Within r²SCAN+rVV10, Ca3RhBi3 in #12 is found to have a nearest-neighbour bond length d(Rh–Bi) of 2.67 angstrom and a nearest-neighbour bond length d(Ca–Bi) of 3.15 angstrom.

Within r2SCAN, Ca2AgIn3 in #25 is found to have a nearest-neighbour bond length d(Ag–In) of 2.78 angstrom, a first-neighbor distance r(In–In) of 2.89 angstrom, a nearest-neighbour bond length d(Ca–In) of 3.28 angstrom and a nearest-neighbour bond length d(Ca–Ag) of 3.29 angstrom.

Within r²SCAN+U, KCaCrO4 in #11 is found to have a nearest-neighbour bond length d(Cr–O) of 1.69 angstrom, a nearest-neighbour bond length d(Ca–O) of 2.34 angstrom and a nearest-neighbour bond length d(K–O) of 2.70 angstrom.

Within r2SCAN, ZrAgGa2 in #123 is found to have a nearest-neighbour bond length d(Ag–Ga) of 2.89 angstrom and a nearest-neighbour bond length d(Zr–Ga) of 2.89 angstrom.

Within r2SCAN, HfZrRhCu in #38 is found to have a nearest-neighbour bond length d(Zr–Rh) of 2.72 angstrom, a nearest-neighbour bond length d(Hf–Rh) of 2.74 angstrom and a nearest-neighbour bond length d(Rh–Cu) of 2.74 angstrom.

Within r2SCAN, MgRhGa in #187 is found to have a nearest-neighbour bond length d(Rh–Ga) of 2.45 angstrom and a nearest-neighbour bond length d(Mg–Rh) of 2.88 angstrom.

As2Te2Se in R-3m was studied in r²SCAN+rVV10, where its nearest-neighbour bond length d(As–Te) equals 2.80 angstrom and its nearest-neighbour bond length d(As–Se) equals 2.83 angstrom.

Within r2SCAN, YNi4Zn in #65 is found to have a first-neighbor distance r(Ni–Ni) of 2.42 angstrom, a nearest-neighbour bond length d(Ni–Zn) of 2.45 angstrom and a nearest-neighbour bond length d(Y–Ni) of 2.75 angstrom.